DFT-PBEsol run on Pt2SrAs2 in P4/nmm, tetragonal, +1.5% [100] uniaxial strain, lateral dimensions fixed (remark: doubtful: the k-mesh, or the interpolation on it, may be too coarse) finished: electronic density of states near the Fermi level (within about 0.2 eV) = 0.617 states/eV per atom
DFT-r2SCAN run on Ni2CoPtSi4 in Pm, monoclinic finished: electronic density of states near the Fermi level (within about 0.2 eV) = 0.263 states/eV per atom
DFT-PBE run on AgMo in R-3m, rhombohedral finished: electronic density of states near the Fermi level (within about 0.2 eV) = 0.742 states/eV per atom, Fermi velocity averaged over the Fermi surface = 6.072 10⁵ m/s
DFT-PBEsol run on SnPbPCl in R3m, rhombohedral finished: electronic density of states near the Fermi level (within about 0.2 eV) = 0.074 states/eV per atom, VRH shear modulus G = 21.15 GPa, Young's modulus E in the Hill approximation = 54.49 GPa, C11 = 76.33 GPa, C12 = 26.39 GPa, C13 = 31.93 GPa
DFT-PBE run on Al5Cu2Ni3 in P4/mmm, tetragonal, uniaxial [110] strain of -1.5% (remark: doubtful: the k-mesh, or the interpolation on it, may be too coarse) finished: electronic density of states near the Fermi level (within about 0.2 eV) = 0.275 states/eV per atom
vdW-DF-C09 run on GaAuO2 in P4mm, tetragonal finished: electronic density of states near the Fermi level (within about 0.2 eV) = 0.523 states/eV per atom
DFT-PBE run on BiSbN2Cl2 in Cmmm, orthorhombic (remark: doubtful) finished: electronic density of states near the Fermi level (within about 0.2 eV) = 0.278 states/eV per atom
DFT-PBE run on Sn4Cu3Au in P2/m, monoclinic, (001) in-plane biaxial strain of -0.8% finished: electronic density of states near the Fermi level (within about 0.2 eV) = 0.346 states/eV per atom, mean biaxial stress (tension positive) = -0.452 GPa
DFT (LDA) run on LaCo2Ge2 in I4/mmm, at 8 GPa (remark: doubtful: the average over energy may be far from the value at the Fermi level itself, and can even change the other way) finished: electronic density of states near the Fermi level (within about 0.2 eV) = 0.755 states/eV per atom
DFT-PBE run on Ag2CuSn in Pmm2, +2% biaxial strain in the (001) plane, other dimensions held (remark: doubtful: the k-mesh, or the interpolation on it, may be too coarse) finished: electronic density of states near the Fermi level (within about 0.2 eV) = 0.275 states/eV per atom
DFT-r2SCAN run on simple cubic Bi finished: electronic density of states near the Fermi level (within about 0.2 eV) = 0.535 states/eV per atom
DFT-PBEsol run on Co4GeSi3 in Pm, on the lattice of Pt4GeSi3 finished: electronic density of states near the Fermi level (within about 0.2 eV) = 0.844 states/eV per atom
WC run on SnInAg in P3m1, trigonal finished: electronic density of states near the Fermi level (within about 0.2 eV) = 0.426 states/eV per atom, Fermi velocity averaged over the Fermi surface = 9.767 10⁵ m/s
LAK run on ZrCdO2Se in P4/mmm, tetragonal finished: electronic density of states near the Fermi level (within about 0.2 eV) = 0.152 states/eV per atom
DFT-PBEsol run on MoCSi in I4mm, tetragonal, +3% (001) biaxial strain, out-of-plane dimension fixed finished: electronic density of states near the Fermi level (within about 0.2 eV) = 0.464 states/eV per atom, Fermi velocity averaged over the Fermi surface = 4.059 10⁵ m/s, elastic strain energy = 23.59 meV per atom, mean biaxial stress (tension positive) = 10.24 GPa
DFT (LDA) run on VTiHf2N4 in Cmmm, orthorhombic, (001) in-plane biaxial strain of +1% finished: electronic density of states near the Fermi level (within about 0.2 eV) = 0.456 states/eV per atom, spin polarization near the Fermi level = -5.57 %, maximum local spin moment = 0.874 Bohr magnetons
DFT-PBEsol run on NiPdPtFe in Pmmm, orthorhombic finished: electronic density of states near the Fermi level (within about 0.2 eV) = 0.910 states/eV per atom, Fermi velocity averaged over the Fermi surface = 3.148 10⁵ m/s, spin polarization near the Fermi level = -55.88 %, maximum local spin moment = 3.123 Bohr magnetons
LDA (VWN) run on TiSnTaS6 in P3m1, -1% biaxial strain in the (0001) plane finished: electronic density of states near the Fermi level (within about 0.2 eV) = 0.271 states/eV per atom
DFT-PBE run on InCuAu in F-43m, cubic finished: electronic density of states near the Fermi level (within about 0.2 eV) = 0.395 states/eV per atom
DFT-PBEsol run on TiTaCSi in R3m finished: electronic density of states near the Fermi level (within about 0.2 eV) = 0.570 states/eV per atom, Fermi velocity averaged over the Fermi surface = 4.513 10⁵ m/s
DFT-PBEsol run on ZnPtY2 in P4/mmm, tetragonal, (001) in-plane biaxial strain of -0.5% finished: electronic density of states near the Fermi level (within about 0.2 eV) = 0.610 states/eV per atom, Fermi velocity averaged over the Fermi surface = 4.431 10⁵ m/s, elastic strain energy = 0.621 meV per atom, mean biaxial stress (tension positive) = -0.764 GPa
DFT-PBEsol run on Pd3NiGe4 in Pm, monoclinic, +2.4% (001) biaxial strain, out-of-plane dimension fixed finished: electronic density of states near the Fermi level (within about 0.2 eV) = 0.295 states/eV per atom, elastic strain energy = 16.34 meV per atom, mean biaxial stress (tension positive) = 6.876 GPa
vdW-DF2 run on Nb2Si3C5 in R3m, rhombohedral finished: electronic density of states near the Fermi level (within about 0.2 eV) = 0.234 states/eV per atom
revPBE+D3(BJ) run on InLiCs2I6 in P4/mmm, tetragonal (remark: doubtful) finished: electronic density of states near the Fermi level (within about 0.2 eV) = 0.236 states/eV per atom
DFT-PBE run on Sn2NiCoCu4 in Amm2, orthorhombic finished: electronic density of states near the Fermi level (within about 0.2 eV) = 0.574 states/eV per atom
DFT (LDA) run on SnReSe4 in P-6m2, hexagonal finished: electronic density of states near the Fermi level (within about 0.2 eV) = 0.563 states/eV per atom
DFT-PBE run on FeCrCl4 in Cm, monoclinic, (001) in-plane biaxial strain of +2.4% finished: electronic density of states near the Fermi level (within about 0.2 eV) = 0.586 states/eV per atom, spin polarization near the Fermi level = -62.28 %, maximum local spin moment = 3.529 Bohr magnetons
optB86b-vdW run on rock-salt YAs in Fm-3m, cubic finished: electronic density of states near the Fermi level (within about 0.2 eV) = 0.113 states/eV per atom
DFT-PBE run on NbSSe in P-6m2, hexagonal finished: electronic density of states near the Fermi level (within about 0.2 eV) = 0.895 states/eV per atom
vdW-DF-C09 run on Sn2Ag5Nb in Pmm2, orthorhombic finished: electronic density of states near the Fermi level (within about 0.2 eV) = 0.537 states/eV per atom
DFT-PBE run on ZrHfN2 in P-6m2, hexagonal finished: electronic density of states near the Fermi level (within about 0.2 eV) = 0.265 states/eV per atom
AM05 run on MoTaC2 in P4/mmm, tetragonal finished: electronic density of states near the Fermi level (within about 0.2 eV) = 0.444 states/eV per atom